Computed values

formula, space group, case, method, result
Rh2MnSb, I4/mmm, "(112) surface, ending in Rh2MnSb over Rh2MnSb", r²SCAN, change in distance of the outermost Rh atoms from the slab midplane on relaxation -0.20 Å; change in distance of the outermost Mn atoms from the slab midplane on relaxation 0.07 Å; change in distance of the outermost Sb atoms from the slab midplane on relaxation 0.13 Å
β-PbO, Pbcm, "(100) surface, ending in Pb over O", r²SCAN+rVV10, change in distance of the outermost Pb atoms from the slab midplane on relaxation 0.02 Å
YMg5Rh6, Cmmm, "(010) surface, ending in Mg2Rh2 over YMgRh2", r²SCAN, change in distance of the outermost Mg atoms from the slab midplane on relaxation 0.06 Å; change in distance of the outermost Rh atoms from the slab midplane on relaxation -0.13 Å
CuBe2GaS4, "I-42m, #121", "(1 0 1)-oriented surface, outermost layer a half layer of Cu, subsurface S", r²SCAN, change in distance of the outermost Cu atoms from the slab midplane on relaxation -0.63 Å
RhIr5B4, "C2/m, #12", "(2 0 -1)-oriented surface, outermost layer a half layer of Rh, subsurface IrB", r²SCAN, change in distance of the outermost Rh atoms from the slab midplane on relaxation -0.30 Å
NdNi2Si2, "I4/mmm, #139", "(1 0 1)-oriented surface, outermost layer a half layer of Nd, subsurface Ni", r²SCAN, change in distance of the outermost Nd atoms from the slab midplane on relaxation -0.18 Å
Sc4MgPd5, "P4/mmm, #123", "(1 1 0)-oriented surface, outermost layer Sc4MgPd5, subsurface Sc4MgPd5", r²SCAN, change in distance of the outermost Pd atoms from the slab midplane on relaxation -0.23 Å; change in distance of the outermost Sc atoms from the slab midplane on relaxation 0.02 Å; change in distance of the outermost Mg atoms from the slab midplane on relaxation 0.00 Å
Ho2NiSn6, "Cmmm, #65", "(0 0 1)-oriented surface, outermost layer a half layer of Ho2Sn2, subsurface NiSn4", r²SCAN, change in distance of the outermost Ho atoms from the slab midplane on relaxation -0.30 Å; change in distance of the outermost Sn atoms from the slab midplane on relaxation -0.11 Å
Zn3TeSe2, "Cc, #9", "(0 1 0)-oriented surface, outermost layer ZnTeSe, subsurface Zn", r²SCAN+rVV10, change in distance of the outermost Te atoms from the slab midplane on relaxation 0.27 Å; change in distance of the outermost Se atoms from the slab midplane on relaxation 0.12 Å; change in distance of the outermost Zn atoms from the slab midplane on relaxation -0.54 Å
CuPSe, "Pnma, #62", "(0 1 1)-oriented surface, outermost layer CuP, subsurface Se", r²SCAN, change in distance of the outermost P atoms from the slab midplane on relaxation -0.05 Å; change in distance of the outermost Cu atoms from the slab midplane on relaxation -0.58 Å
Mg3ZnO4, P4/mmm, "(110) surface, ending in Mg3ZnO4 over Mg3ZnO4", r²SCAN, change in distance of the outermost Mg atoms from the slab midplane on relaxation -0.04 Å; change in distance of the outermost O atoms from the slab midplane on relaxation 0.02 Å; change in distance of the outermost Zn atoms from the slab midplane on relaxation 0.01 Å
TiAs, P63/mmc, "(0001) surface, ending in half a plane of As over Ti", r²SCAN, change in distance of the outermost As atoms from the slab midplane on relaxation 0.01 Å